Computed values

## Sc2PdGa3 [P63/mmc], (10-10) surface, 13.7 Å film
r2SCAN+SOC results
DOS within ~0.2 eV of EF: 0.741 states/eV per atom

## Zr2N2Se(10-11) slab [P63/mmc], 9.2 Å film
HSE06 results
theoretical direct gap Eg,dir: 1.891 eV

## MnPt2Ni4 [P-1]
r2SCAN results
theoretical bandgap energy: 0.0 eV

## LaTiO3 [C2/m]
AM05 results
DOS within ~0.2 eV of EF: 0.278 states/eV per atom

## TaWN2 [Pc]
r2SCAN+SOC results
volume: 10 Å³ per atom

## Sn4MgZnO6 [Pm]
r2SCAN results
formation energy: -1.5 eV/atom

## infinite-layer SrCuO2 [P4/mmm], Re substituting for Sr, 1 in 8
r2SCAN results
remark: doubtful
total magnetic moment per cell: 2.94 Bohr magnetons

## Zr4RhGe(100) slab [I422], 9.8 Å film
HSE06 results
theoretical bandgap energy: 0.0 eV

## In2S3, sheet
HSE12 results
ionisation energy: 7.7 eV

## GeTiTe3, Te(Ti) (q = 0) center in a sheet, 30-atom cell
PBEsol results
DOS within ~0.4 eV of EF: 0.558 states/eV per atom
spin polarization around the Fermi energy: 11.74 %
total magnetic moment per cell: 1.384 Bohr magnetons
largest local spin magnetic moment μ_spin: 0.354 Bohr magnetons

## hexagonal GeSb4Te7, Ti(Ge) center, 1 in 4
rVV10 results
remark: doubtful
substitution energy: -0.3 eV

## CuSiO3 [Pmma], Mg(Si) center, 1 in 8
r2SCAN results
remark: not the ground state; doubtful: it includes the strain energy of another functional's geometry
substitution energy: 3.7 eV

## TaMoS2Se2, I(S) center (next to 2 Mo and 1 Ta) in a sheet, 1 in 12
TASK results
DOS within ~0.4 eV of EF: 0.343 states/eV per atom

## Pt5NiGeSi2(010) slab [Amm2], 11.5 Å film
BEEF-vdW results
remark: doubtful: it includes the strain energy of another functional's geometry
E_surf: 1.4 J/m2

## perovskite YGaO3 [Pnma]
optB86b-vdW results
theoretical max. energy gap near EF: 4.108 eV
theoretical occupied-unoccupied gap: 4.108 eV

## Pd9Au2Ag [P4/mmm], In(Au) center, 12.5% In
r2SCAN results
DOS within ~0.4 eV of EF: 1.060 states/eV per atom

## SrPb2I2Br4 [Pm]
rVV10 results
crystal density: 5.166 g/cm3
mean NN distance: 3.121 Å
lattice parameter along the a axis: 7.903 Å
lattice parameter b: 4.565 Å
lattice parameter c: 19.35 Å
conventional-cell β: 97.89 degrees

## TiNbW2Al12 [Pmmm], V(Al) (q = 0) center (site 1 of 6), 32-atom cell, from the pure elements
r2SCAN results
defect formation energy: 0.9 eV

## La3In2Ga [P-3m1]
PBEsol results
bulk modulus K: 55 GPa

## SrAuBi2, (100) slab, about 7 Å thick (on the ordered crystal's own axes)
PBEsol results
lattice parameter along the a axis: 4.738 Å
lattice parameter b: 9.893 Å
mean NN distance: 3.065 Å
thickness between the outermost atoms: 5.244 Å

## TaV2Mn3 [P4/mmm]
MACE-MPA-0 (machine-learned potential) results
volume: 13 Å³ per atom

## ZrIrCoZn [F-43m], Pt substituting for Ir, 1 in 8
r2SCAN results
remark: doubtful: the cells may be in different spin or electronic states, so their differences needn't come from the stated change
DOS within ~0.4 eV of EF: 0.504 states/eV per atom
total magnetic moment per cell: 3.339 Bohr magnetons

## Cu3In [I4/mmm], Au(Cu) center (site 2 of 2), 1 in 24
HSE06 results
substitution energy: -0.2 eV

## BaSn3O4 [P-62c], Li substituting for Sn, 1 in 12
r2SCAN results
lattice parameter along the a axis: 7.672 Å
lattice parameter c: 6.059 Å
mean dopant-site bond length (CN = 3): 1.866 Å
relative change in volume per atom: -0.114 %

## La2FeZnC [P4/mmm]
PBEsol results
DOS within ~0.4 eV of EF: 0.720 states/eV per atom

## CaV4O8 [P1], neutral V vacancy (site 2 of 4), 26-atom cell
r2SCAN results
DOS within ~0.4 eV of EF: 0.178 states/eV per atom
spin polarization around the Fermi energy: 99.71 %
total magnetic moment per cell: 7 Bohr magnetons
largest local spin magnetic moment μ_spin: 1.006 Bohr magnetons

## La3PdAl3Si2 [P31m], Sn(Si) center, 1 in 12
r2SCAN results
DOS within ~0.4 eV of EF: 0.458 states/eV per atom

## ScHfIrCu [F-43m]
r2SCAN results
DOS within ~0.2 eV of EF: 0.625 states/eV per atom
Fermi velocity averaged over the Fermi surface: 4.283 10⁵ m/s

## Sc4Pd2NiZn [R-3m], Ag(Zn) center, 1 in 4
PBEsol results
substitution energy: 0.2 eV

## PtAg5(110) slab [P4/mmm], 4.0 Å film
HSE06 results
remark: doubtful: it includes the strain energy of another functional's geometry
E_surf: 1.1 J/m2

## ilmenite NiTiO3 [R-3], Mo(Ti) center, 7.14% Mo
MS1 results
remark: not the ground state; doubtful
total magnetic moment per cell: 26 Bohr magnetons
largest local spin magnetic moment μ_spin: 1.670 Bohr magnetons

## MgRh3In2(10-10) slab [P-3m1], 3.9 Å film
r2SCAN+D3(BJ)-ATM results
DOS within ~0.2 eV of EF: 0.825 states/eV per atom